{"formula": "hydroxylated monoclinic HfO2(001), with 7.6 bridging OH per nm²", "case": "etch step *Hf + *OH + HF(g) + HF(g) → *Hf-F + HF(g) + H2O(g) (HF turning OH into H2O, with a second HF as the proton's relay), 1.06 nm² supercell", "xc": "HSE06-D3(BJ)//r²SCAN+rVV10", "remark": "not checked against measurements; a better way to the gas may need less", "desorption energy of both gaseous products [eV]": 1.83}
{"formula": "hydroxylated (0001) surface of wurtzite ZnO, with bridging OH at 5.6 nm⁻²", "case": "etch step *Zn + *OH + HF(g) + NH3(g) → *Zn-F + H2O(g) + NH3(g) (HF turning OH into H2O, with NH3 as the proton's relay), cell area 1.08 nm²", "xc": "HSE06-D3(BJ)//r²SCAN+rVV10", "remark": "not checked against measurements; a better way to the gas may need less; the polar slab has an unscreened field", "desorption energy of both gaseous products [eV]": 1.93}